Simulation summary

According to DFT-r2SCAN, Sc₃TiC₂S₂ (P3m1, #156) has an unscreened intraband plasma energy of 2.83 eV, a minimum unscreened ħω_p over polarizations of 0.79 eV, a lowest plasmon energy of 0.94 eV, an interband transition threshold of 0.44 eV, a width of the transparent region above the plasmon frequency of 0.07 eV and a solar absorptance at zero transmittance of 62 %. At the r2SCAN+rVV10 level, Na3CrPu2Te6 (C2/m) shows a site-resolved magnetic moment (Cr) of 3.33 μB and a site-resolved magnetic moment (Pu) of 4.95 μB. According to DFT-r2SCAN, intermetallic Mg₆Cu₂In (Immm, #71) has a L* value of 93, a redness (a*) of -1, a b* value of 1 and a CIELAB chroma C* of 1. At the DFT-r2SCAN level, intermetallic Sr₃Rh₆Bi₅ (Pmmn, #59) shows a plasma frequency of 2.57 eV, a vF,rms of 3.09 ×10⁵ m/s, a figure of merit ρ0λ of 24.5 ×10⁻¹⁶ Ω m², a minimum plasma energy ħω_p of 1.38 eV, a maximum plasma frequency of 3.58 eV and a ρλ product along the best axis of 13.1 ×10⁻¹⁶ Ω m². According to DFT-r2SCAN, La3CuO (Cmcm) has an inverse volume compressibility of 57.0 GPa. According to r2SCAN+U, La₂CoInO₆ (lanthanum cobalt indium oxide) (P2₁/c, #14) has an average net Bader charge per La atom of 2.15 e, an average net Bader charge per Co atom of 1.52 e, an average net Bader charge per In atom of 1.93 e and an average net Bader charge per O atom of -1.29 e. According to r2SCAN+U, Cs₂KCoF₆ (cesium potassium cobalt fluoride) (Immm, #71) has a pressure coefficient of the band gap dE_g/dP of 0.3 meV/GPa, a calculated band-gap deformation potential dE_g/d ln V of -0.01 eV, a calculated aV (lowest direct gap) of -0.18 eV, a normalized volume derivative of the magnetic moment, (V/M)(dM/dV) of 0.01 and an inverse volume compressibility of 40.6 GPa. According to DFT-r2SCAN, MnGaGe (manganese gallium germanide) (I4/mmm, #139) has a reflectance at a wavelength of 450 nm of 48 %, a reflectance at a wavelength of 550 nm of 47 %, a reflectance at a wavelength of 633 nm of 51 % and a reflectance at a wavelength of 650 nm of 52 %. According to DFT-r2SCAN, ZnBeS₂ (zinc beryllium sulfide) (P3m1, #156) has a density-of-states mass of conduction electrons of 1.9 mₑ, an effective density of states for electrons at T = 300 K of 6.5e+19 cm^-3, a ΔE to next CB of 0.78 eV, an effective hole mass of 1.0 mₑ, a mh* (DOS) of 1.8 mₑ and a Nv at 300 K of 5.8e+19 cm^-3. At the r2SCAN+U level, CsFeBP3O11 (Pnma) shows an elastic constant C11 of 178 GPa, an elastic constant C12 of 49.7 GPa, an elastic constant C13 of 70.3 GPa, an elastic constant C22 of 191 GPa, an elastic constant C23 of 46.5 GPa and an elastic constant C33 of 125 GPa. At the DFT-r2SCAN level, intermetallic Pd₄CuAl (Cmmm, #65) shows a palladium 4d density of states at the Fermi energy per eV per palladium atom of 0.25, a copper 3d density of states at the Fermi energy per eV per copper atom of 0.15 and an aluminum 3p density of states at the Fermi energy per eV per aluminum atom of 0.24. According to r2SCAN+U+rVV10, MnBr₂ (manganese bromide) (R3̄m, #166) has a bulk-to-shear modulus ratio of 1.88, a longitudinal speed of sound of 2.93 km s⁻¹, a speed of sound (transverse waves) of 1.64 km s⁻¹, an average sound speed v_avg of 1.82 km s⁻¹, a θD of 181 K and a glass limit of κ_lat of 0.38 W/mK. According to DFT-r2SCAN, Mg₂ZnS₃ (magnesium zinc sulfide) (Cc, #9) has a 3d-projected electron count per Zn site in the occupied bands of 10, an occupied Zn 3d band center relative to the valence band maximum of -5.46 eV, a 3p-projected electron count per S site in the occupied bands of 5.4 and an occupied S 3p band center relative to the valence band maximum of -1.66 eV. According to DFT-r2SCAN, intermetallic Y₃Ga₂ (P4/mbm, #127) has a L* value of 76, a redness (a*) of 5, a b* value of 17 and a CIELAB chroma C* of 18. According to DFT-r2SCAN, intermetallic MgAgSn₂ (P4/mmm, #123) has a compression modulus of 60 GPa. At the DFT-r2SCAN level, intermetallic TaPd₁₂Cu₆ (R3̄, #148) shows a formation enthalpy of -0.2 eV atom⁻¹.